Simulation summary

a mean-field microkinetic model on RPBE//rev-vdW-DF2 (worse than guessing on published processes) run on thermal ALD of Co on Co(0001) from Co(tmeda)Cl2, then Al(CH3)3, doses: 10 Pa for 2 s then 100 Pa for 10 s, with 5 s purges, tmeda: tetramethylethylenediamine (remark: this model missed its lab check; the model has no sink for the precursor's carbon, so any that stays limits growth; saturation is unsure, as dense layers rebuild the surface; no growth of Co, with solid C favoured; that may be false, as this functional puts deposition too far uphill) finished: net Co GPC at 100 °C = 0.00 atoms/nm², net Co GPC at 200 °C = 0.024 atoms/nm²
a mean-field microkinetic model on rev-vdW-DF2 (worse than guessing on published processes) run on thermal ALD of CoSi2 on Co/Si-terminated CoSi2(110) using CpCo(CO)2 followed by SiH2I2, doses: 10 Pa for 2 s then 100 Pa for 10 s, with 5 s purges (remark: this model missed its lab check; the precursor already loosens a ligand as it lands; the model has no sink for the precursor's carbon, so any that stays limits growth; no growth of CoSi2, with solid C favoured; that may be false, as this functional puts deposition too far uphill) finished: net Co GPC at 200 °C = 0.00 atoms/nm², net Si GPC at 200 °C = 0.00 atoms/nm², net Co GPC at 300 °C = 0.00 atoms/nm², net Si GPC at 300 °C = 0.00 atoms/nm², net Co GPC at 400 °C = 0.00 atoms/nm², net Si GPC at 400 °C = 0.00 atoms/nm²